## Ta5Cu4Ge4 in I4/m
hybrid DFT (HSE06) results
density of electronic states g(E) within roughly 0.4 eV on either side of the Fermi level: 0.221 states/eV per atom

## ordered Ta1.75Nb0.25C in Pm
DFT (r2SCAN) results
K0: 269 GPa

## Ti3Ir2NiGa2Si in Amm2
DFT (r2SCAN) results
average distance between Si and its 12 nearest neighbours: 2.733 Å

## NbPtGe in Pnma, (010) surface, 7.9-Å-thick slab
DFT (r2SCAN) results
surface energy: 2.0 J/m^2

## ordered Cd0.25Hg0.75Te in R3m, (11-20) surface, 4.6-Å-thick slab
DFT-LDA results
calculated minimum vertical band gap: 1.760 eV

## LiScF4 in I41/a, O substituting for F, 1 in 16
DFT (PBEsol) results
total magnetization of the cell: 1 μ_B
maximum local spin moment: 0.778 μ_B

## orthorhombic ZnSiN2 in Pna21, Mn substituting for Si, 1 in 8
DFT (PBEsol) results
ΔE_sub: 4.0 eV

## Mo3B4 in Immm
PBEsol+DMFT results
maximum dynamically screened moment of a d shell in the paramagnetic state: 0.075 μ_B
largest instantaneous d-shell magnetic moment: 1.722 μ_B
quasiparticle mass enhancement: 1.089

## PdSeI2 in P-1, (100) surface, 12.3-Å-thick slab
hybrid DFT (HSE06) results
calculated energy band gap: 0.7 eV

## TaIr in Pmma, (100) surface, 13.7 Å film
r²SCAN+SOC results
surface energy: 2.4 J/m^2

## BaCu2SnSe4 in Ama2, vanadium atom occupying a tin lattice site, sublattice concentration 1/4
hybrid DFT (HSE06) results
remark: doubtful: it includes the strain energy of another functional's geometry
ΔE_sub: -0.7 eV

## SrZrP2O8 in P-1, H_O defect (site 7 of 8), sublattice concentration 1/32
r²SCAN+D3(BJ)-ATM results
remark: doubtful: it includes the strain energy of another functional's geometry
ΔE_sub: 6.5 eV

## NiHfAs2 in P4/nmm, (100) surface, 5.7 Å film
r²SCAN+rVV10 results
density of electronic states g(E) within roughly 0.2 eV on either side of the Fermi level: 0.608 states/eV per atom

## ZrNb2MoN4 in P3m1, neutral V_Zr defect, 32-atom supercell, elemental reference states
MS1 results
remark: doubtful: it includes the strain energy of another functional's geometry
E_f: 0.6 eV

## Fe2CoNi in Cm, neutral Fe vacancy (next to 9 Fe and 3 Ni), 36-atom cell, from the pure elements
PET-OMat-S (machine-learned potential) results
E_f: 1.5 eV

## SrMg2Ir2 in I4/mmm, (100) surface, 10.9-Å-thick slab
revTPSS results
remark: doubtful: it includes the strain energy of another functional's geometry
surface energy: 1.3 J/m^2